Simulation summary

S at the (10-11)[1-210] symmetric tilt grain boundary in hcp Ru, one solute atom per 0.66 nm²
functional: DFT-PBEsol
remark: the same calculation in r2SCAN missed its lab check
segregation energy from a substitutional site in bulk Ru (negative if bound) (most stable site): -1.11 eV